DFT results

Formula; Space group; Theory; Remark; Result
CsKPdSi2; P-6m2, no. 187; PBEsol; -; "G_Hill 8.66 GPa; Young's modulus (Voigt–Reuss–Hill average) 22.74 GPa; ν_H 0.313"
Ni6Zn2N; P4/mmm, no. 123; SevenNet-0 (machine-learned potential); -; "G_Hill 56.36 GPa; Young's modulus (Voigt–Reuss–Hill average) 153.9 GPa; stiffness matrix element C11 262.9 GPa; stiffness matrix element C12 155.1 GPa; stiffness matrix element C13 159.3 GPa; stiffness matrix element C33 241.7 GPa"
Sc2Rh4CuPtB2; I4/mmm, no. 139; PET-MAD-S 1.6 (machine-learned potential); -; "G_Hill 68.41 GPa; Young's modulus (Voigt–Reuss–Hill average) 182.7 GPa; highest Gamma-point phonon wavenumber of the calculated cell 732.2 1/cm; ν_H 0.336"
MoRhNi; P6_3/mmc, no. 194; HSE06; doubtful; "G_Hill 82.83 GPa; Young's modulus (Voigt–Reuss–Hill average) 225.1 GPa; stiffness matrix element C11 390.6 GPa; stiffness matrix element C12 257.0 GPa; stiffness matrix element C13 145.9 GPa; stiffness matrix element C33 512.1 GPa"
Ba3S2Se; P-3m1, no. 164; PET-OMat-S (machine-learned potential); -; "G_Hill 22.95 GPa; Young's modulus (Voigt–Reuss–Hill average) 57.66 GPa; stiffness matrix element C11 68.11 GPa; stiffness matrix element C12 22.29 GPa; stiffness matrix element C13 27.98 GPa; stiffness matrix element C33 62.53 GPa"
MgPt3O6; Cmmm, no. 65; PBEsol; -; "G_Hill 75.23 GPa; Young's modulus (Voigt–Reuss–Hill average) 201.6 GPa; ν_H 0.340; longitudinal wave velocity of the polycrystalline aggregate 5.432 km s⁻¹; aggregate shear-wave velocity V_S 2.674 km s⁻¹"
BeZnGe2As4; I-4, no. 82; SevenNet-l3i5+D3(BJ) (machine-learned potential); -; "G_Hill 25.47 GPa; Young's modulus (Voigt–Reuss–Hill average) 68.57 GPa; stiffness matrix element C11 96.40 GPa; stiffness matrix element C12 63.29 GPa; stiffness matrix element C13 62.05 GPa; stiffness matrix element C33 102.0 GPa"
NaBi2TaO6; R3, no. 146; SevenNet-l3i5 (machine-learned potential); -; "G_Hill 26.17 GPa; Young's modulus (Voigt–Reuss–Hill average) 68.84 GPa; stiffness matrix element C11 127.8 GPa; stiffness matrix element C12 84.88 GPa; stiffness matrix element C13 26.21 GPa; stiffness matrix element C33 75.87 GPa"
CaAgIn2; R3m; PET-OMAD-S (machine-learned potential); -; "G_Hill 18.59 GPa; Young's modulus (Voigt–Reuss–Hill average) 48.47 GPa; stiffness matrix element C11 89.48 GPa; stiffness matrix element C12 43.98 GPa; stiffness matrix element C13 31.60 GPa; stiffness matrix element C33 35.03 GPa"
ordered Rb2Se0.5S2.5; Cm, no. 8; PET-MAD-S 1.6 (machine-learned potential); -; "G_Hill 9.74 GPa; Young's modulus (Voigt–Reuss–Hill average) 24.49 GPa; ν_H 0.257; longitudinal wave velocity of the polycrystalline aggregate 3.095 km s⁻¹; aggregate shear-wave velocity V_S 1.770 km s⁻¹; Debye temperature from elastic constants 186.3 K"
YAu3B2; P6/mmm, no. 191; PET-OMat-S (machine-learned potential); -; "G_Hill 52.54 GPa; Young's modulus (Voigt–Reuss–Hill average) 141.2 GPa; stiffness matrix element C11 210.3 GPa; stiffness matrix element C12 127.8 GPa; stiffness matrix element C13 104.3 GPa; stiffness matrix element C33 269.1 GPa"
MoGaN2; P3m1; PET-MAD-S 1.6 (machine-learned potential); -; "G_Hill 97.79 GPa; Young's modulus (Voigt–Reuss–Hill average) 255.9 GPa; stiffness matrix element C11 332.7 GPa; stiffness matrix element C12 130.7 GPa; stiffness matrix element C13 149.3 GPa; stiffness matrix element C33 533.8 GPa"
Nb2AlMo; P4/mmm, no. 123; MACE-MPA-0 (machine-learned potential); -; "G_Hill 64.09 GPa; Young's modulus (Voigt–Reuss–Hill average) 170.4 GPa; stiffness matrix element C11 276.9 GPa; stiffness matrix element C12 137.8 GPa; stiffness matrix element C13 118.5 GPa; stiffness matrix element C33 212.2 GPa"
calcite-type GaBO3; R-3c; PET-OMAD-S (machine-learned potential); -; "G_Hill 104.5 GPa; Young's modulus (Voigt–Reuss–Hill average) 266.6 GPa; stiffness matrix element C11 429.6 GPa; stiffness matrix element C12 156.3 GPa; stiffness matrix element C13 95.40 GPa; stiffness matrix element C33 280.1 GPa"
K4Na2PBi; P-6m2, no. 187; PBEsol; -; "G_Hill 9.24 GPa; Young's modulus (Voigt–Reuss–Hill average) 23.20 GPa; stiffness matrix element C11 30.23 GPa; stiffness matrix element C12 12.20 GPa; stiffness matrix element C13 7.22 GPa; stiffness matrix element C33 28.93 GPa"
K3VS2Se2; Cmm2, no. 35; PBEsol; -; "G_Hill 2.76 GPa; Young's modulus (Voigt–Reuss–Hill average) 7.37 GPa; ν_H 0.335; longitudinal wave velocity of the polycrystalline aggregate 2.798 km s⁻¹; aggregate shear-wave velocity V_S 1.395 km s⁻¹"
Ca3Cd2; Immm, no. 71; PET-OMAD-S (machine-learned potential); -; "G_Hill 8.46 GPa; Young's modulus (Voigt–Reuss–Hill average) 23.11 GPa; ν_H 0.366; longitudinal wave velocity of the polycrystalline aggregate 3.260 km s⁻¹; aggregate shear-wave velocity V_S 1.498 km s⁻¹; Debye temperature from elastic constants 161.0 K"
Cd3Hg3Se2Te4; C222, no. 21; PBEsol; -; "G_Hill 13.90 GPa; Young's modulus (Voigt–Reuss–Hill average) 37.76 GPa; highest Gamma-point phonon wavenumber of the calculated cell 172.2 1/cm; E_mix (ref. Hg3SeTe2 and Cd3SeTe2, both I-4m2) 4.016 meV/atom; ν_H 0.358; longitudinal wave velocity of the polycrystalline aggregate 3.023 km s⁻¹"
Ga2InN2Sb; Cm; PET-OMat-S (machine-learned potential); -; "G_Hill 41.35 GPa; Young's modulus (Voigt–Reuss–Hill average) 107.5 GPa; ν_H 0.299; longitudinal wave velocity of the polycrystalline aggregate 4.791 km s⁻¹; aggregate shear-wave velocity V_S 2.564 km s⁻¹; Debye temperature from elastic constants 326.7 K"
BaCdAl; I4/mmm; PET-OMAD-S (machine-learned potential); -; "G_Hill 16.68 GPa; Young's modulus (Voigt–Reuss–Hill average) 41.41 GPa; stiffness matrix element C11 71.73 GPa; stiffness matrix element C12 -8.34 GPa; stiffness matrix element C13 19.79 GPa; stiffness matrix element C33 35.15 GPa"
CuAgZnGeS4; I-4, no. 82; PET-MAD-S 1.6 (machine-learned potential); -; "G_Hill 24.30 GPa; Young's modulus (Voigt–Reuss–Hill average) 65.31 GPa; highest Gamma-point phonon wavenumber of the calculated cell 348.7 1/cm; E_mix (ref. Cu2ZnGeS4 and Ag2ZnGeS4, both I-42m) 12.56 meV/atom; ν_H 0.344; longitudinal wave velocity of the polycrystalline aggregate 4.735 km s⁻¹"
RbLuO2; P6_3/mmc, no. 194; PET-OMAD-S (machine-learned potential); -; "G_Hill 53.30 GPa; Young's modulus (Voigt–Reuss–Hill average) 135.7 GPa; stiffness matrix element C11 170.8 GPa; stiffness matrix element C12 70.00 GPa; stiffness matrix element C13 63.72 GPa; stiffness matrix element C33 159.4 GPa"
Y2NiZnSi2; Pmm2; PET-OMat-S (machine-learned potential); -; "G_Hill 53.28 GPa; Young's modulus (Voigt–Reuss–Hill average) 133.9 GPa; ν_H 0.256; longitudinal wave velocity of the polycrystalline aggregate 5.579 km s⁻¹; aggregate shear-wave velocity V_S 3.194 km s⁻¹; Debye temperature from elastic constants 396.1 K"
Ni2RhAl; P4/mmm; PET-OMat-S (machine-learned potential); -; "G_Hill 70.31 GPa; Young's modulus (Voigt–Reuss–Hill average) 187.8 GPa; stiffness matrix element C11 237.6 GPa; stiffness matrix element C12 198.8 GPa; stiffness matrix element C13 145.3 GPa; stiffness matrix element C33 261.5 GPa"